TaPdP2 (Pnma) by r²SCAN -> mean Ta Bader volume 12.6 Å3, mean Pd Bader volume 15.2 Å3, mean P Bader volume 16.0 Å3
C10H13IO5S (P-1) by r2SCAN+rVV10 -> mean C Bader volume 10.1 Å3, mean H Bader volume 6.1 Å3, mean O Bader volume 16.8 Å3, mean S Bader volume 16.5 Å3, mean I Bader volume 17.8 Å3
RbCuUSe3 (Cmcm) by r2SCAN+rVV10 -> mean Rb Bader volume 27.3 Å3, mean Cu Bader volume 14.6 Å3, mean U Bader volume 20.4 Å3, mean Se Bader volume 33.8 Å3
CrTi2Te6 (P-3m1) by r2SCAN+rVV10 -> mean Cr Bader volume 11.8 Å3, mean Ti Bader volume 11.0 Å3, mean Te Bader volume 34.6 Å3
Sr2CuAu6Sn (C2/m) by r²SCAN -> mean Sr Bader volume 20.0 Å3, mean Cu Bader volume 14.4 Å3, mean Au Bader volume 26.7 Å3, mean Sn Bader volume 23.3 Å3
TiTaPd4 (P4/mmm) by r²SCAN -> mean Ti Bader volume 9.8 Å3, mean Ta Bader volume 12.9 Å3, mean Pd Bader volume 17.6 Å3
Zn2HfO4 (C2/m) by r²SCAN -> mean Zn Bader volume 11.0 Å3, mean Hf Bader volume 10.1 Å3, mean O Bader volume 14.2 Å3
Mg4Pt4Si3 (C2/c) by r²SCAN -> mean Mg Bader volume 6.1 Å3, mean Pt Bader volume 30.0 Å3, mean Si Bader volume 13.6 Å3
Ag3Sn4 (C2/m) by r²SCAN -> mean Ag Bader volume 21.0 Å3, mean Sn Bader volume 26.4 Å3
CaPd2As2 (P4/nmm) by r²SCAN -> mean Ca Bader volume 14.1 Å3, mean Pd Bader volume 20.0 Å3, mean As Bader volume 20.7 Å3
C8H24N6NiO4 (P-1) by r2SCAN+rVV10 -> mean N Bader volume 10.0 Å3, mean H Bader volume 5.7 Å3, mean Ni Bader volume 9.3 Å3, mean C Bader volume 8.1 Å3, mean O Bader volume 15.9 Å3
Au4Zn4Sn (I4/m) by r²SCAN -> mean Au Bader volume 21.6 Å3, mean Zn Bader volume 12.4 Å3, mean Sn Bader volume 21.6 Å3